Crystal, Space group, Functional, Remark, Maximum zone-center phonon frequency (no LO-TO splitting) [cm^-1]
CrGa2O4, Fd-3m, PET-OMat-S (machine-learned potential), not the ground state; without LO-TO splitting, 645